Relaxed structures from a DFT study of these cases:
- an O vacancy with added H near the interface of orthorhombic Hf0.5Zr0.5O2(100) on amorphous Al2O3
- an O vacancy near the interface of orthorhombic Hf0.5Zr0.5O2(100) on amorphous Al2O3

They can include metastable forms and reference structures, such as a clean host or a free molecule. Learned potentials proposed many of the starting structures, and made any amorphous part.

A periodic cell (Al54HHf25O180Zr25, charge +1), relaxed in r2SCAN:
285
Lattice="11.3069 0 0 0.0483 11.343 0 0 0 24.4208" pbc="T T T"
O 6.197 1.594 0.094
O 7.1 3.969 0.067
O 3.618 8.192 0.105
O 7.506 8.709 0.11
O 4.482 10.778 0.09
O 1.393 3.415 0.173
O 4.684 4.483 0.214
O 8.613 6.133 0.154
O 10.069 10.099 0.373
O 8.944 2.18 0.464
O 11.12 6.461 0.515
O 1.799 10.995 0.529
Zr 6.413 11.095 0.936
Zr 4.133 6.391 1.043
Zr 1.9 1.652 1.144
Zr 8.857 4.271 1.145
Zr 11.085 8.336 1.221
Hf 1.065 5.075 1.415
Hf 9.857 0.629 1.541
Hf 5.532 3.044 1.455
Hf 7.533 7.226 1.496
Hf 3.238 9.738 1.454
O 3.777 1.82 1.807
O 8.159 10.95 1.964
O 10.64 4.031 2.064
O 1.534 8.597 2.059
O 5.915 6.176 2.224
O 9.428 7.931 2.414
O 0.396 1.144 2.5
O 2.783 5.644 2.524
O 5.073 10.217 2.47
O 7.297 3.417 2.571
O 6.055 1.217 2.7
O 3.851 8.002 2.725
O 1.617 3.399 2.784
O 8.356 5.681 2.789
O 10.564 10.278 2.848
O 0.356 6.399 3.105
O 7.078 8.544 3.109
O 2.627 10.941 3.123
O 9.372 1.765 3.212
O 4.861 3.94 3.218
Zr 4.334 0.65 3.715
Zr 8.79 9.669 3.699
Zr 11.128 2.9 3.78
Zr 2.097 7.433 3.779
Zr 6.573 5.136 3.858
Hf 7.536 1.853 4.072
Hf 3.053 4.091 4.108
Hf 9.861 6.381 4.07
Hf 5.306 8.662 4.079
Hf 0.787 10.905 4.092
O 3.147 2.023 4.626
O 0.915 8.863 4.641
O 7.69 11.119 4.622
O 9.972 4.345 4.661
O 5.417 6.618 4.698
O 0.123 1.284 5.139
O 2.388 5.828 5.13
O 9.19 8.105 5.093
O 4.667 10.396 5.125
O 6.913 3.542 5.202
O 5.777 1.313 5.365
O 1.28 3.559 5.404
O 8.067 5.847 5.385
O 3.525 8.135 5.37
O 10.337 10.382 5.425
O 8.815 2.027 5.836
O 4.317 4.29 5.847
O 11.097 6.571 5.818
O 6.591 8.851 5.819
O 2.058 11.082 5.844
Zr 1.926 1.793 6.402
Zr 8.718 4.095 6.412
Zr 4.2 6.37 6.4
Zr 10.98 8.638 6.386
Zr 6.488 10.91 6.378
Hf 9.962 0.623 6.72
Hf 5.473 2.882 6.742
Hf 0.933 5.147 6.721
Hf 7.733 7.427 6.717
Hf 3.242 9.7 6.731
O 3.768 1.707 7.293
O 10.549 3.979 7.305
O 6.057 6.258 7.264
O 1.511 8.58 7.29
O 8.302 10.812 7.3
O 2.7 5.661 7.714
O 0.435 1.105 7.758
O 7.241 3.414 7.799
O 9.494 7.96 7.774
O 5.03 10.201 7.808
O 6.136 1.149 8.024
O 1.575 3.384 8.04
O 8.424 5.678 8.002
O 3.881 7.954 7.98
O 10.641 10.203 8.029
O 9.368 1.751 8.5
O 4.873 3.977 8.493
O 0.335 6.288 8.466
O 7.144 8.514 8.498
O 2.668 10.774 8.52
Zr 4.374 0.575 9.035
Zr 11.076 2.874 9.05
Zr 6.589 5.172 9.031
Zr 2.088 7.393 8.979
Zr 8.846 9.719 9.058
Hf 3.062 3.991 9.349
Hf 0.805 10.82 9.305
Hf 7.555 1.869 9.41
Hf 9.836 6.419 9.358
Hf 5.341 8.592 9.397
O 5.302 6.558 9.823
O 3.134 1.933 9.895
O 0.864 8.788 9.926
O 10.056 4.393 10.011
O 7.68 11.143 9.971
O 2.373 5.722 10.232
O 0.141 1.193 10.334
O 6.941 3.591 10.402
O 8.045 5.905 10.55
O 9.246 8.152 10.452
O 4.707 10.346 10.545
O 3.443 8.086 10.629
O 5.715 1.348 10.697
O 1.273 3.463 10.716
O 10.325 10.432 10.659
O 8.857 2.067 11.146
O 6.599 8.778 11.126
O 4.215 4.169 11.19
O 11.04 6.631 11.244
O 2.043 10.888 11.222
Zr 1.893 1.551 11.526
Zr 4.004 6.258 11.566
Zr 11.025 8.724 11.637
Zr 8.599 4.209 11.669
Zr 6.522 10.873 11.714
Hf 0.76 5.042 11.879
Hf 7.828 7.398 12.034
Hf 10.018 0.719 12.066
Hf 3.402 9.555 12.113
Hf 5.352 2.775 12.188
O 5.979 6.093 12.206
O 8.461 10.767 12.631
O 3.439 1.941 12.749
O 10.432 4.098 12.66
O 2.28 6.001 12.705
O 1.468 8.583 12.834
O 0.406 1.616 12.937
O 7.107 3.43 13
H 6.006 5.757 13.131
O 6.151 0.952 13.185
O 8.393 5.752 13.178
O 9.473 8.179 13.233
O 3.98 7.683 13.261
O 5.234 9.881 13.286
O 10.927 10.341 13.294
O 9.449 1.959 13.883
O 1.363 3.9 13.853
Al 5.763 8.008 13.866
O 2.874 10.446 13.9
Al 10.986 2.967 13.955
Al 9.24 9.871 14.017
Al 2.883 2.906 14.145
O 4.396 3.813 14.08
Al 2.103 7.17 14.061
Al 1.207 9.912 14.248
Al 7.954 2.731 14.361
O 0.282 6.414 14.5
Al 6.492 0.28 14.789
Al 7.709 5.722 14.822
O 5.947 5.971 14.761
Al 10.131 7.378 14.787
Al 4.24 10.008 15.023
Al 4.454 5.151 15.197
O 7.949 10.505 15.17
O 2.762 5.833 15.292
O 1.712 8.431 15.308
O 8.164 4.119 15.445
Al 0.977 4.981 15.398
O 7.081 1.758 15.469
O 2.303 2.163 15.533
O 5.305 8.533 15.495
O 10.214 9.052 15.466
O 10.847 3.849 15.6
O 0.829 10.995 15.67
O 8.886 6.653 15.782
O 5.16 11.329 15.804
Al 1.666 0.962 16.529
O 3.289 9.984 16.544
Al 9.423 3.936 16.706
Al 11.118 9.986 16.679
O 4.426 4.868 16.948
Al 8.272 10.271 16.919
Al 6.126 8.144 17.027
Al 2.306 8.652 16.979
Al 7.36 1.958 17.169
O 1.2 5.247 17.221
O 9.107 2.289 17.331
O 7.863 8.626 17.338
O 6.649 6.442 17.414
Al 2.944 5.658 17.535
O 9.852 10.871 17.461
Al 4.392 11.05 17.495
O 7.322 0.251 17.7
Al 8.574 6.89 17.703
O 2.834 0.706 17.843
O 0.466 1.37 17.785
O 6.465 3.211 17.83
O 3.17 7.378 17.78
Al 5.94 4.837 17.892
O 0.827 9.185 17.866
O 5.361 9.432 17.938
O 9.052 5.083 17.996
Al 10.106 1.149 18.308
O 10.364 7.188 18.253
Al 0.232 5.872 18.588
O 5.106 0.341 18.993
Al 1.671 1.111 19.179
O 3.149 5.355 19.333
Al 0.086 8.343 19.326
Al 6.928 0.117 19.426
O 1.256 7.002 19.482
Al 5.036 9.224 19.626
O 5.883 4.926 19.659
O 8.008 6.816 19.701
O 10.235 2.161 19.809
O 1.708 2.864 19.755
O 10.889 4.772 19.798
Al 3.095 7.252 19.791
O 8.855 0.216 19.918
O 5.03 7.484 19.874
O 3.256 9.209 19.857
Al 9.076 5.147 19.966
O 0.554 11.201 19.986
O 9.854 8.916 20.142
O 6.858 1.634 20.342
O 4.481 2.841 20.346
O 8.136 3.725 20.317
Al 3.087 3.888 20.268
Al 6.334 6.446 20.333
O 6.458 10.043 20.346
Al 4.467 1.089 20.442
Al 0.123 3.239 20.432
O 2.79 0.552 20.5
Al 6.301 3.38 20.493
Al 8.633 2.01 20.632
Al 2.079 10.254 20.748
Al 10.278 10.604 20.659
O 0.85 8.947 20.979
Al 8.921 7.716 21.143
O 9.324 6.012 21.572
O 3.056 7.184 21.807
O 5.021 0.31 21.962
O 2.54 4.312 21.951
O 7.75 8.718 22.038
O 0.241 2.787 22.139
O 6.431 6.252 22.073
Al 6.34 10.315 22.098
O 6.261 3.51 22.298
O 8.76 2.064 22.396
O 0.473 6.367 22.441
Al 0.281 8.126 22.416
O 2.791 10.118 22.422
O 10.296 10.592 22.407
O 5.305 8.911 22.538
Al 2.134 5.919 22.645
Al 3.603 8.574 22.8
Al 1.815 3 22.931
O 9.875 8.007 22.909
Al 3.659 0.159 23.103
Al 6.589 7.785 23.103
Al 10.06 6.016 23.296
O 2.743 1.612 23.397
Al 7.329 2.483 23.426
Al 10.198 2.484 23.413
Al 6.054 4.977 23.403
Al 8.847 9.599 23.406
O 7.446 10.893 23.377
O 10.03 4.237 23.777
O 0.817 8.957 23.835
Al 0.247 10.698 23.821
O 11.142 1.117 24.242
O 5.912 6.691 24.325
O 2.406 5.848 24.377

A periodic cell (Al54HHf25O180Zr25, charge +1), relaxed in r2SCAN:
285
Lattice="11.3069 0 0 0.0483 11.343 0 0 0 24.4208" pbc="T T T"
O 6.179 1.577 0.107
O 7.084 3.952 0.086
O 3.602 8.171 0.119
O 7.506 8.669 0.098
O 4.463 10.759 0.095
O 1.367 3.386 0.172
O 4.667 4.466 0.228
O 8.603 6.107 0.161
O 10.057 10.064 0.381
O 8.914 2.16 0.469
O 11.107 6.428 0.517
O 1.783 10.973 0.528
Zr 6.398 11.086 0.937
Zr 1.893 1.628 1.145
Zr 4.126 6.378 1.05
Zr 8.847 4.258 1.154
Zr 11.081 8.299 1.222
Hf 1.063 5.057 1.419
Hf 9.847 0.612 1.546
Hf 5.524 3.039 1.468
Hf 7.529 7.217 1.498
Hf 3.229 9.729 1.462
O 3.769 1.819 1.81
O 8.144 10.94 1.961
O 10.634 4.026 2.063
O 1.523 8.601 2.064
O 5.905 6.181 2.227
O 9.419 7.931 2.421
O 0.388 1.148 2.502
O 2.775 5.651 2.537
O 5.064 10.225 2.48
O 7.289 3.425 2.585
O 6.051 1.224 2.712
O 3.843 8.012 2.739
O 1.613 3.406 2.792
O 8.349 5.682 2.796
O 10.547 10.295 2.864
O 0.349 6.417 3.096
O 7.069 8.547 3.108
O 2.62 10.957 3.12
O 9.365 1.77 3.21
O 4.855 3.948 3.225
Zr 4.326 0.67 3.719
Zr 8.772 9.682 3.7
Zr 11.118 2.914 3.781
Zr 2.088 7.452 3.785
Zr 6.565 5.155 3.866
Hf 7.534 1.877 4.08
Hf 3.047 4.115 4.115
Hf 9.854 6.406 4.068
Hf 5.3 8.689 4.086
Hf 0.779 10.928 4.096
O 3.146 2.05 4.629
O 0.918 8.889 4.641
O 7.693 11.144 4.627
O 9.968 4.369 4.655
O 5.413 6.646 4.698
O 0.125 1.312 5.142
O 2.389 5.861 5.145
O 9.19 8.135 5.096
O 4.668 10.43 5.137
O 6.916 3.574 5.213
O 5.78 1.349 5.372
O 1.282 3.593 5.41
O 8.067 5.881 5.386
O 3.529 8.171 5.384
O 10.35 10.409 5.44
O 8.82 2.064 5.836
O 4.319 4.331 5.848
O 11.1 6.604 5.809
O 6.591 8.889 5.821
O 2.062 11.119 5.846
Zr 1.931 1.831 6.404
Zr 8.727 4.136 6.41
Zr 4.209 6.414 6.404
Zr 10.994 8.67 6.392
Zr 6.497 10.952 6.384
Hf 9.97 0.66 6.722
Hf 5.479 2.929 6.747
Hf 0.945 5.195 6.723
Hf 7.744 7.473 6.714
Hf 3.251 9.748 6.74
O 3.776 1.754 7.29
O 10.561 4.035 7.293
O 6.065 6.306 7.254
O 1.524 8.632 7.29
O 8.313 10.853 7.301
O 2.716 5.712 7.737
O 0.445 1.155 7.758
O 7.251 3.474 7.809
O 9.501 8.011 7.768
O 5.041 10.261 7.829
O 6.151 1.204 8.019
O 1.584 3.447 8.047
O 8.428 5.738 7.997
O 3.896 8.019 8
O 10.654 10.249 8.043
O 9.385 1.813 8.487
O 4.874 4.041 8.494
O 0.347 6.358 8.454
O 7.154 8.57 8.504
O 2.679 10.839 8.535
Zr 4.38 0.66 9.04
Zr 11.081 2.937 9.042
Zr 6.594 5.25 9.026
Zr 2.108 7.462 8.999
Zr 8.863 9.755 9.063
Hf 3.055 4.117 9.347
Hf 0.812 10.885 9.309
Hf 7.571 1.953 9.392
Hf 9.849 6.462 9.351
Hf 5.351 8.695 9.406
O 5.336 6.653 9.807
O 3.159 2.041 9.9
O 0.908 8.858 9.928
O 10.018 4.434 9.959
O 7.743 11.238 9.96
O 0.158 1.265 10.33
O 2.373 5.838 10.263
O 6.908 3.66 10.419
O 9.286 8.187 10.435
O 8.027 5.965 10.562
O 4.748 10.451 10.578
O 5.738 1.426 10.656
O 1.296 3.563 10.729
O 3.503 8.218 10.672
O 10.347 10.477 10.671
O 8.844 2.123 11.143
O 6.677 8.969 11.13
O 4.249 4.35 11.169
O 11.089 6.661 11.232
O 2.062 10.971 11.25
Zr 1.905 1.649 11.521
Zr 4.116 6.417 11.603
Zr 11.064 8.753 11.632
Zr 8.654 4.296 11.668
Zr 6.614 10.996 11.682
Hf 0.86 5.14 11.932
Hf 5.419 2.978 12.046
Hf 7.803 7.493 12.046
Hf 10.024 0.765 12.059
Hf 3.437 9.71 12.146
O 5.939 6.573 12.344
O 10.498 4.144 12.61
O 3.505 1.981 12.696
O 8.49 10.803 12.692
O 2.428 6.04 12.76
O 1.482 8.606 12.844
O 0.401 1.652 12.934
O 7.09 3.703 12.969
O 6.413 1.355 13.093
O 8.509 5.828 13.153
O 9.55 8.192 13.188
O 10.975 10.374 13.299
O 3.985 7.945 13.375
O 5.283 10.461 13.404
O 9.395 1.99 13.802
Al 10.948 3.001 13.916
O 1.406 3.895 13.863
Al 5.812 7.62 13.954
Al 9.367 9.83 13.999
O 2.867 10.446 13.976
Al 2.923 2.894 14.129
O 4.451 3.773 14.107
Al 2.157 7.207 14.08
Al 7.76 2.567 14.169
Al 1.207 9.881 14.277
O 0.312 6.371 14.425
Al 5.841 0.499 14.5
Al 7.696 5.584 14.712
Al 10.102 7.266 14.716
O 5.946 5.978 14.854
Al 4.227 9.877 15.075
H 8.091 0.174 15.193
Al 4.464 5.106 15.221
O 8.062 3.952 15.343
O 2.793 5.831 15.316
O 1.706 8.397 15.342
O 8.343 10.561 15.314
O 7.077 1.466 15.391
Al 0.989 4.967 15.38
O 2.376 2.078 15.49
O 10.814 3.856 15.55
O 5.403 8.522 15.474
O 10.291 8.921 15.452
O 8.892 6.489 15.745
O 0.817 10.942 15.716
O 4.937 0.018 15.86
Al 1.681 0.929 16.509
Al 9.338 3.878 16.601
O 3.314 9.835 16.611
Al 11.139 9.871 16.696
O 4.428 4.788 16.962
Al 6.166 8.092 17.024
Al 2.293 8.541 17.022
Al 7.342 1.835 17.093
Al 8.353 10.193 17.079
O 9.097 2.194 17.202
O 1.208 5.177 17.21
O 7.917 8.538 17.317
O 6.646 6.392 17.445
Al 4.35 10.974 17.54
Al 2.953 5.571 17.555
O 9.939 10.787 17.588
O 6.468 3.129 17.69
Al 8.575 6.77 17.662
O 7.359 0.172 17.751
O 2.797 0.609 17.847
O 0.503 1.422 17.75
O 3.167 7.284 17.822
Al 5.967 4.755 17.868
O 0.823 9.072 17.896
O 8.987 4.967 17.959
O 5.406 9.369 17.956
Al 10.159 1.164 18.198
O 10.348 7.072 18.258
Al 0.23 5.773 18.587
O 5.095 0.307 18.987
Al 1.662 1.048 19.181
Al 0.07 8.242 19.345
O 3.136 5.27 19.351
Al 6.9 0.056 19.469
O 1.236 6.899 19.508
O 5.901 4.832 19.634
Al 5.023 9.125 19.631
O 7.999 6.734 19.704
O 10.177 2.042 19.765
O 1.676 2.789 19.782
O 10.848 4.665 19.768
Al 3.078 7.168 19.808
O 5.009 7.393 19.89
O 3.245 9.138 19.852
Al 9.047 5.072 19.96
O 0.54 11.149 19.976
O 8.735 0.098 20.081
O 9.845 8.843 20.137
O 8.124 3.641 20.331
Al 3.05 3.818 20.296
Al 6.326 6.361 20.319
Al 4.466 1.039 20.45
O 6.795 1.59 20.356
O 4.454 2.792 20.379
Al 0.066 3.134 20.413
O 6.394 9.983 20.367
O 2.789 0.487 20.492
Al 6.279 3.325 20.541
Al 8.585 1.906 20.647
Al 2.067 10.191 20.739
Al 10.248 10.546 20.652
O 0.844 8.88 20.973
Al 8.904 7.65 21.138
O 9.322 5.948 21.567
O 3.046 7.13 21.82
O 5 0.272 21.981
O 2.503 4.262 21.967
O 7.741 8.669 22.029
O 0.191 2.724 22.127
O 6.419 6.198 22.066
Al 6.312 10.275 22.114
O 6.243 3.475 22.328
O 8.732 2.019 22.409
O 0.459 6.329 22.45
Al 0.264 8.089 22.422
O 2.774 10.068 22.42
O 10.307 10.528 22.406
O 5.29 8.864 22.555
Al 2.115 5.872 22.656
Al 3.588 8.528 22.808
Al 1.764 2.952 22.928
O 9.86 7.955 22.91
Al 3.626 0.119 23.101
Al 6.582 7.74 23.091
Al 10.049 5.977 23.292
O 2.704 1.571 23.392
Al 10.166 2.448 23.419
Al 6.036 4.95 23.416
Al 8.837 9.557 23.403
O 7.427 10.853 23.386
Al 7.325 2.459 23.455
O 10.011 4.202 23.78
O 0.805 8.918 23.842
Al 0.23 10.662 23.825
O 11.112 1.084 24.247
O 5.9 6.659 24.32
O 2.397 5.823 24.387

A periodic cell (Al54HHf25O180Zr25, charge +1), relaxed in r2SCAN:
285
Lattice="11.3069 0 0 0.0483 11.343 0 0 0 24.4208" pbc="T T T"
O 7.1 3.96 0.044
O 6.188 1.592 0.08
O 3.615 8.186 0.108
O 7.516 8.698 0.111
O 4.479 10.778 0.089
O 1.383 3.406 0.165
O 4.684 4.481 0.212
O 8.612 6.122 0.153
O 10.072 10.088 0.376
O 8.964 2.175 0.485
O 11.118 6.454 0.515
O 1.797 10.986 0.532
Zr 6.414 11.092 0.925
Zr 4.13 6.386 1.044
Zr 1.896 1.644 1.137
Zr 8.854 4.256 1.139
Zr 11.086 8.327 1.224
Hf 5.527 3.039 1.447
Hf 1.062 5.066 1.411
Hf 9.86 0.619 1.54
Hf 7.534 7.215 1.496
Hf 3.238 9.733 1.451
O 3.774 1.816 1.802
O 8.157 10.943 1.963
O 10.637 4.035 2.067
O 1.533 8.595 2.066
O 5.913 6.168 2.221
O 9.427 7.92 2.415
O 0.397 1.135 2.498
O 2.78 5.639 2.526
O 5.074 10.21 2.465
O 7.292 3.41 2.555
O 6.054 1.211 2.689
O 3.849 7.996 2.727
O 1.615 3.392 2.779
O 8.352 5.672 2.792
O 10.564 10.266 2.853
O 0.356 6.398 3.106
O 7.077 8.535 3.107
O 2.628 10.935 3.123
O 9.374 1.758 3.212
O 4.857 3.934 3.212
Zr 4.333 0.643 3.707
Zr 8.787 9.658 3.696
Zr 11.126 2.893 3.775
Zr 2.095 7.429 3.78
Zr 6.569 5.129 3.854
Hf 7.537 1.843 4.059
Hf 3.049 4.088 4.102
Hf 9.86 6.371 4.068
Hf 5.306 8.656 4.075
Hf 0.787 10.896 4.09
O 3.149 2.021 4.622
O 7.692 11.112 4.62
O 9.971 4.337 4.656
O 5.415 6.612 4.695
O 0.922 8.857 4.651
O 0.124 1.276 5.133
O 2.387 5.825 5.136
O 9.19 8.095 5.094
O 4.665 10.389 5.118
O 6.913 3.53 5.181
O 5.775 1.304 5.356
O 1.28 3.558 5.402
O 8.068 5.834 5.392
O 3.527 8.128 5.379
O 10.34 10.369 5.429
O 8.817 2.019 5.825
O 4.316 4.293 5.839
O 11.098 6.564 5.822
O 6.594 8.844 5.814
O 2.059 11.078 5.841
Zr 1.926 1.789 6.394
Zr 8.72 4.08 6.405
Zr 4.2 6.367 6.399
Zr 10.981 8.628 6.395
Zr 6.485 10.9 6.369
Hf 9.96 0.612 6.712
Hf 5.464 2.875 6.722
Hf 0.939 5.148 6.722
Hf 7.737 7.421 6.713
Hf 3.234 9.695 6.73
O 3.76 1.704 7.288
O 10.557 3.982 7.294
O 6.056 6.257 7.255
O 1.508 8.576 7.307
O 8.296 10.814 7.303
O 0.434 1.104 7.75
O 2.705 5.661 7.73
O 7.228 3.403 7.758
O 9.494 7.946 7.775
O 5.022 10.196 7.796
O 6.116 1.14 8.012
O 1.59 3.387 8.04
O 8.415 5.672 8.022
O 3.878 7.955 7.998
O 10.628 10.197 8.043
O 9.372 1.761 8.473
O 4.869 3.978 8.483
O 0.337 6.284 8.482
O 7.142 8.512 8.488
O 2.659 10.783 8.516
Zr 4.358 0.578 9.036
Zr 11.09 2.865 9.025
Zr 6.58 5.169 9.018
Zr 2.097 7.388 9.009
Zr 8.826 9.708 9.072
Hf 0.8 10.807 9.308
Hf 7.554 1.836 9.351
Hf 3.068 4.015 9.352
Hf 9.835 6.402 9.366
Hf 5.337 8.602 9.386
O 5.331 6.554 9.82
O 3.142 1.961 9.909
O 0.89 8.789 9.947
O 10.029 4.362 9.976
O 7.687 11.162 9.954
O 0.133 1.19 10.324
O 6.966 3.56 10.332
O 2.384 5.727 10.263
O 9.264 8.126 10.446
O 4.715 10.341 10.5
O 8.027 5.875 10.625
O 5.695 1.356 10.71
O 1.268 3.474 10.713
O 3.495 8.081 10.667
O 10.326 10.42 10.676
O 8.859 2.044 11.11
O 6.697 8.869 11.088
O 4.297 4.218 11.205
O 11.059 6.617 11.25
O 2.047 10.912 11.213
Zr 1.872 1.562 11.517
Zr 8.591 4.095 11.571
Zr 4.097 6.284 11.623
Zr 11.02 8.709 11.657
Zr 6.496 10.911 11.724
Hf 0.836 5.072 11.881
Hf 7.767 7.472 12.017
Hf 10.008 0.693 12.069
Hf 3.403 9.581 12.123
Hf 5.325 2.77 12.216
O 5.94 6.559 12.352
O 8.456 10.764 12.636
O 3.414 1.942 12.75
O 10.429 4.193 12.656
O 2.34 5.997 12.74
O 1.445 8.593 12.843
O 0.366 1.643 12.928
O 7.07 3.511 12.961
O 6.225 1.018 13.208
O 8.507 5.698 13.244
O 5.173 10.008 13.17
O 9.522 8.168 13.264
O 10.914 10.365 13.318
H 9.462 5.491 13.357
O 3.889 7.759 13.399
O 9.387 2.054 13.834
O 1.351 3.903 13.842
Al 10.951 3.007 13.928
Al 5.728 7.614 13.934
O 2.854 10.458 13.91
Al 9.225 9.871 14.028
Al 2.861 2.904 14.143
O 4.389 3.779 14.098
Al 2.136 7.199 14.07
Al 7.884 2.803 14.35
Al 1.201 9.922 14.26
O 0.269 6.411 14.496
Al 6.523 0.321 14.808
Al 7.645 5.842 14.89
O 5.872 5.978 14.858
Al 10.186 7.446 14.864
Al 4.293 9.97 14.951
Al 4.415 5.094 15.232
O 7.982 10.565 15.19
O 2.743 5.81 15.325
O 1.641 8.428 15.329
O 8.099 4.195 15.44
Al 0.971 4.988 15.404
O 5.385 8.54 15.435
O 7.058 1.819 15.494
O 10.194 9.109 15.519
O 2.312 2.212 15.563
O 10.81 3.888 15.568
O 0.837 11.018 15.682
O 8.945 6.654 15.817
O 5.178 11.311 15.776
Al 1.695 0.974 16.519
O 3.329 9.933 16.488
Al 9.388 4.005 16.673
Al 11.141 10.023 16.714
Al 8.309 10.299 16.931
O 4.414 4.84 16.982
Al 6.168 8.166 16.985
Al 2.308 8.649 16.976
Al 7.364 1.983 17.191
O 1.178 5.23 17.235
O 9.115 2.341 17.28
O 7.895 8.651 17.347
O 6.677 6.456 17.393
Al 2.926 5.642 17.546
O 9.881 10.925 17.5
Al 4.406 11.012 17.459
O 7.358 0.276 17.72
Al 8.589 6.911 17.739
O 2.838 0.648 17.829
O 0.511 1.422 17.769
O 3.148 7.362 17.782
O 6.481 3.231 17.877
Al 5.946 4.858 17.897
O 0.841 9.195 17.884
O 5.371 9.412 17.917
O 9.04 5.097 18.014
Al 10.152 1.237 18.22
O 10.376 7.189 18.268
Al 0.225 5.858 18.61
O 5.11 0.317 18.965
Al 1.694 1.091 19.177
O 3.134 5.344 19.343
Al 0.099 8.341 19.341
Al 6.932 0.095 19.441
O 1.251 6.986 19.502
Al 5.021 9.214 19.602
O 5.887 4.949 19.661
O 8.005 6.83 19.704
O 10.201 2.112 19.787
O 1.696 2.84 19.765
O 10.876 4.736 19.8
Al 3.088 7.24 19.795
O 3.246 9.199 19.842
O 5.016 7.479 19.874
O 8.771 0.166 20.045
Al 9.065 5.128 19.974
O 0.561 11.202 19.99
O 9.866 8.914 20.147
O 6.812 1.63 20.338
O 4.47 2.838 20.317
O 8.133 3.698 20.318
Al 3.069 3.874 20.271
Al 6.332 6.464 20.343
O 6.43 10.019 20.341
Al 4.499 1.082 20.422
Al 0.098 3.195 20.423
O 2.817 0.539 20.489
Al 6.287 3.384 20.461
Al 8.599 1.967 20.642
Al 2.085 10.249 20.747
Al 10.267 10.611 20.662
O 0.862 8.94 20.986
Al 8.926 7.717 21.146
O 9.319 6.005 21.568
O 3.057 7.172 21.812
O 5.032 0.306 21.959
O 2.524 4.296 21.953
O 7.752 8.722 22.037
O 0.215 2.756 22.13
O 6.44 6.259 22.077
Al 6.345 10.3 22.093
O 6.229 3.523 22.273
O 8.733 2.061 22.407
O 0.469 6.36 22.442
Al 0.283 8.12 22.419
O 2.798 10.111 22.42
O 10.312 10.58 22.413
Al 2.13 5.907 22.645
O 5.308 8.904 22.553
Al 3.606 8.565 22.802
Al 1.792 2.981 22.922
O 9.874 7.998 22.905
Al 3.665 0.156 23.091
Al 6.596 7.785 23.11
Al 10.059 6.006 23.294
O 2.732 1.6 23.389
Al 7.28 2.49 23.387
Al 10.18 2.47 23.421
Al 6.047 4.982 23.396
Al 8.852 9.595 23.406
O 7.444 10.883 23.382
O 10.03 4.227 23.773
O 0.82 8.944 23.841
Al 0.252 10.687 23.822
O 11.142 1.106 24.241
O 5.91 6.688 24.326
O 2.405 5.84 24.377
